Simulation summary

surface step Ir(CH2CHCH2)2* + O* → Ir(CH2CHCH2)* + CH2CH(CH2)O* on the (211) face of iridium by r²SCAN+rVV10//rev-vdW-DF2 (remark: this method puts whole depositions too far uphill) -> reaction energy (each species adsorbed separately) 0.84 eV
the reaction cyclo[CCHCHCHCHCH]* + O* → cyclo[CCCHCHCHCH]* + OH* on Rh(111) by rev-vdW-DF2 (remark: not checked against measurements) -> reaction energy (each species adsorbed separately) 0.67 eV
H-transfer step from adsorbed CH3NH2 to the Cu(111) surface, CH3NH2* → CH3NH* + H* by optB88-vdW//rev-vdW-DF2 (remark: not checked against measurements) -> reaction energy (each species adsorbed separately) 0.65 eV
amorphous TiO2 with 4.1 OH/nm², reaction O-H* + HfCp(OMe)3 → O-Hf(C5H5)(OMe)2* + MeOH (HfCp(OMe)3 = (cyclopentadienyl)trimethoxohafnium), simulation cell cross-section 1.46 nm² by r²SCAN+rVV10 (remark: not checked against measurements; one patch of a glass that a learned potential made) -> reaction energy (from the separated reactants to the adsorbed products) -2.54 eV, reaction energy (from the separated reactants to the separated products) -1.12 eV, desorption energy of the gaseous product 1.42 eV
protonation of adsorbed acac by CH3CH2OH* to form Hacac* and CH3CH2O* on Co(0001), Hacac: acetylacetone (enol), acac: acetylacetonate by RPBE//rev-vdW-DF2 (remark: not checked against measurements) -> reaction energy (each species adsorbed separately) 0.04 eV
clean molybdenum (110) surface, reaction Et* → CH2=CH2* + H* (ligand's decomposition on a metal; following C2H6 → Et* + H), periodic surface cell, 1.12 nm² by r²SCAN+rVV10 (remark: not checked against measurements) -> reaction energy -0.06 eV, reaction energy (to the product, at the best site found) -0.64 eV
amorphous Al2O3 with 7.2 OH/nm², reaction [C4H12NSi]* + Mo(MeCp)(CO)2(NO) → [C4H12NSi]Mo(MeCp)(CO)(NO)* + CO (Mo(MeCp)(CO)2(NO) = dicarbonyl(methylcyclopentadienyl)(nitrosyl)molybdenum) at a full inhibitor layer of bis(dimethylamino)dimethylsilane (bound by SiMe2(NMe2)2 + H* → SiC4H12N* + C2H7N; 1.8 per nm²), less one molecule per cell,, simulation cell cross-section 1.11 nm² by ωB97M-V//r²SCAN+rVV10 (remark: not checked against measurements; one patch of a glass that a learned potential made; the slab has a lower form) -> reaction energy (from the separated reactants to the adsorbed products) 0.00 eV, reaction energy (from the separated reactants to the separated products) 0.22 eV
organosilicate glass (SiCOH) with one methyl group to each Si (modelled as Si22C22O33H66), reaction Si-O + HF → Si-F + H-O of one molecule with one Si-O bond, at one 1.63 Å bond picked for a low product, with the attacked Si bonded to 3 O and 1 C, and the leaving O to 2 Si at an angle of 135° to the bond by r²SCAN+rVV10 (remark: this method missed its lab check on reaction energies; the glass is a bond-switching model) -> reaction energy (from the free gas and the empty glass, negative if favourable) -0.82 eV
breakdown of NiO(CH2CHCH2) already adsorbed on nickel (111) into NiO* and CH2CHCH2* by optB88-vdW//rev-vdW-DF2 (remark: this method puts whole depositions too far uphill) -> reaction energy (each species adsorbed separately) 0.54 eV
methyl-functionalized amorphous SiO2 (model of SiOCH) with 2.8 Si-CH3/nm² and 1.4 OH/nm², reaction [C4H12NSi]* + Ru(C6H6)(chd) → [C4H12NSi]Ru(C6H6)* + chd (Ru(C6H6)(chd) = (benzene)(1,3-cyclohexadiene)ruthenium) at a full inhibitor layer of bis(dimethylamino)dimethylsilane (bound by SiMe2(NMe2)2 + H* → SiC4H12N* + C2H7N; 0.7 per nm²), simulation cell cross-section 1.45 nm² by rev-vdW-DF2//r²SCAN+rVV10 (remark: not checked against measurements; one patch of a glass that a learned potential made; the slab may have a lower form) -> reaction energy (from the separated reactants to the separated products) 2.18 eV
cyclo[C(CH(CH3)2)CH2CH2CH(CH3)CHCH]* → cyclo[C(CH(CH3)2)CH2CH2C(CH3)CHCH]* + H* on Ru(10-15) by RPBE//rev-vdW-DF2 (remark: not checked against measurements) -> reaction energy (each species adsorbed separately) -0.30 eV
reaction Cu(Cp)* → Cu* + (Cp)* on Al-terminated θ-CuAl2(001) by RPBE//rev-vdW-DF2 (remark: this method puts whole depositions too far uphill; the surface itself rearranges) -> reaction energy (each species adsorbed separately) 0.34 eV